1. Hg2Ru2O7 (Fd-3m): DFT (r2SCAN) magnetic moment 0.0 μ_B/atom
2. Hf$_{4}$Al$_{4}$C$_{7}$ (P$\bar{3}$m1): DFT (r2SCAN) magnetic moment 0.0 μ_B/atom
3. Li2ZrS3 (C2/m): DFT (r2SCAN) magnetic moment 0.0 μ_B/atom
4. Ti$_{2}$B$_{3}$ (Cmcm): DFT (r2SCAN) magnetic moment 0.0 μ_B/atom
5. CaIr3 (Pm-3m): DFT (r2SCAN) magnetic moment 0.0 μ_B/atom
6. cubic antiperovskite Mg$_{3}$PN: r²SCAN+rVV10 magnetic moment 0.0 μ_B/atom
7. ScWTc$_{2}$ (Fm$\bar{3}$m): DFT (r2SCAN) (remark: the magnetic order is undecided) magnetic moment 0.1 μ_B/atom
8. Fe6Ga2B (Fm-3m): DFT (r2SCAN) magnetic moment 1.6 μ_B/atom
9. Th$_{2}$Cu$_{2}$Pb (Cmmm): DFT (r2SCAN) magnetic moment 0.0 μ_B/atom
10. NaCa2IO6 (P21/c): r²SCAN+rVV10 magnetic moment 0.0 μ_B/atom
11. silver orthothiophosphate (I$\bar{4}$2m): DFT (r2SCAN) magnetic moment 0.0 μ_B/atom
12. CrMoO$_{4}$ (Cmmm): DFT (r2SCAN) magnetic moment 0.0 μ_B/atom
13. EuScGe (I4/mmm): DFT (r2SCAN) magnetic moment 0.0 μ_B/atom
14. NbAsTe (Immm): r²SCAN+rVV10 magnetic moment 0.0 μ_B/atom
15. Ni$_{3}$Cu (I4/mmm): DFT (r2SCAN) magnetic moment 0.5 μ_B/atom
16. SiNF (Pmn2$_{1}$): r²SCAN+rVV10 magnetic moment 0.0 μ_B/atom